Calculated properties

Task: estimate the PBEsol result for a 2-atom Ru cluster on TiN(111), with a full layer of O in the places of the next N, and H on one O in three (lowest form found, unreacted with the surface) (remark: the same calculation in r2SCAN+rVV10 missed its lab check; rests on an intact structure that is metastable against reacting with the surface; an idealized termination).
Answer: binding energy per atom relative to isolated adatoms (positive = bound) 0.48 eV, detachment energy of one atom to an isolated adatom 0.97 eV, E$_{form}$ per atom (vs. bulk metal) 4.50 eV and average binding energy per atom of the supported cluster, free-atom reference (positive = bound) 3.27 eV

Task: estimate the r2SCAN+rVV10 result for Co_2/Si(100)-p(2×2), clean, asymmetric dimers (lowest form found, unreacted with the surface) (remark: this method missed its lab check; an atom lies within the surface; the flat form isn't level).
Answer: binding energy per atom relative to isolated adatoms (positive = bound) -0.01 eV, detachment energy of one atom to an isolated adatom -0.02 eV and average binding energy per atom of the supported cluster, free-atom reference (positive = bound) 3.84 eV